First-principles data

DFT (PBE) run on Ge3Sn3N8 in Cc finished: effective mass of electrons = 0.16 m₀